First-principles data

Task: estimate the r2SCAN result for DyGa intermetallic [Cmcm, orthorhombic] (remark: metallic, and in good metals electrons carry most of the heat).
Answer: bulk/shear modulus ratio 1.54, longitudinal sound velocity 4.11 km s⁻¹, S-wave velocity V_S 2.42 km s⁻¹, average acoustic velocity 2.69 km s⁻¹, θ_D 279 K and κ_ph,min 0.61 W/m·K

Task: estimate the r²SCAN+rVV10 result for Ba₂PtGe (barium platinum germanide) [R3m, rhombohedral] (remark: metallic, and in good metals electrons carry most of the heat).
Answer: bulk/shear modulus ratio 2.92, longitudinal sound velocity 2.18 km s⁻¹, S-wave velocity V_S 1.06 km s⁻¹, average acoustic velocity 1.19 km s⁻¹, θ_D 105 K and κ_ph,min 0.21 W/m·K